Calculated properties

transition-state theory on rev-vdW-DF2//r2SCAN+rVV10 run on Co (0001), bare, reaction C2H5O* + H2 → EtOH + H* at a full inhibitor layer of ethanol (bound by EtOH → C2H5O* + ½ H2; 5.4 per nm²), 1.47 nm² cell, gas at 10 Pa (remark: r2SCAN+rVV10 missed its lab check on layers' densities and losses; a bond of the adsorbed molecule is much longer than in the gas; the loss may only thin the layer) finished: log10 of the net turnover frequency in s⁻¹ at 150 °C, neglecting competing reactions = -3.7, log10 of the net turnover frequency in s⁻¹ at 250 °C, neglecting competing reactions = -2.4, log10 of the net turnover frequency in s⁻¹ at 350 °C, neglecting competing reactions = -1.6, log10 of the net turnover frequency in s⁻¹ at 450 °C, neglecting competing reactions = -0.9